Simulation summary

We ran PBEsol on r2SCAN geometries on a single interstitial Ga atom in a-Hf$_{41}$Si$_{11}$N$_{48}$ (relaxed from the largest voids, site-averaged) (remark: the same calculation in r2SCAN missed its lab check; a learned potential made the glass; single hops understate the barrier to diffusion) and found that its lowest barrier for a single hop is 1.02 eV and its E$_{sol}$(TS) of the lowest-barrier hop, ref. bulk Ga is 1.69 eV.
When a single interstitial Bi atom in a-Ta$_{75}$Si$_{25}$ (relaxed from the largest voids, site-averaged) is calculated with PBEsol on r2SCAN geometries (remark: the same calculation in r2SCAN missed its lab check; a learned potential made the glass; some hops end in hardly any well; single hops understate the barrier to diffusion), the lowest barrier for a single hop is 2.15 eV and the E$_{sol}$(TS) of the lowest-barrier hop, ref. bulk Bi is 4.80 eV.
When a single interstitial Be atom in a-Ti$_{35}$Al$_{15}$N$_{50}$ (relaxed from the largest voids, site-averaged) is calculated with r2SCAN (remark: this method missed its lab check; a learned potential made the glass; the glass settled further at some sites; other atoms move most in some hops; single hops understate the barrier to diffusion), the lowest barrier for a single hop is 0.83 eV and the E$_{sol}$(TS) of the lowest-barrier hop, ref. bulk Be is 0.85 eV.
When a single interstitial Bi atom in a-Ni$_{60}$Nb$_{40}$ (relaxed from the largest voids, site-averaged) is calculated with PBEsol on r2SCAN geometries (remark: the same calculation in r2SCAN missed its lab check; a learned potential made the glass; some hops end in hardly any well; single hops understate the barrier to diffusion), the lowest barrier for a single hop is 1.56 eV.
We ran r2SCAN on a single interstitial K atom in a-Ta$_{39}$Al$_{14}$N$_{47}$ (relaxed from the largest voids, site-averaged) (remark: this method missed its lab check; a learned potential made the glass; single hops understate the barrier to diffusion) and found that its lowest barrier for a single hop is 2.97 eV and its E$_{sol}$(TS) of the lowest-barrier hop, ref. bulk K is 4.89 eV.